Cu$_4$Pt$_3$ (I4/mmm, tetragonal) / PBEsol / volume 13.0 Å³ per atom
AuCu$_3$Ag$_{10}$ (Pm, monoclinic) / PBEsol / density 11.14 g/cm³ / mean distance to the nearest neighbour 2.712 Å / lattice constant c 15.95 Å / β of the conventional cell 95.88 ° / mean distance from Cu to its 12 nearest neighbours 2.727 Å / mean distance from Au to its 12 nearest neighbours 2.770 Å
Cu$_2$NiSr(10$\bar{1}$0) surface (R$\bar{3}$m, rhombohedral), 4.7 Å thick / WC / density of states within about 0.2 eV of the Fermi level 0.511 states/eV per atom
Al2S3, sheet / LDA / electron affinity 4.01 eV
BaScSn (P4/nmm), (100) surface, 5.0 Å film / MACE-MPA-0 (machine-learned potential) / surface energy 0.56 J/m²
Al$_2$ZnBa$_2$(010) surface (Immm, orthorhombic), 13.7 Å thick / HSE06 / density of states within about 0.2 eV of the Fermi level 0.598 states/eV per atom
rock salt thorium mononitride (Fm$\bar{3}$m, cubic) / HSE06 / density of states within about 0.2 eV of the Fermi level 0.393 states/eV per atom / mean Fermi velocity 8.993 10⁵ m/s
Heusler SnCo$_2$Mn, Ta on the Sn site, 1 out of 8 / PBEsol / density of states within about 0.4 eV of the Fermi level 0.415 states/eV per atom / spin polarisation near the Fermi level 50.39 % / net spin moment of the cell 41 μB / largest spin moment on one atom 3.338 μB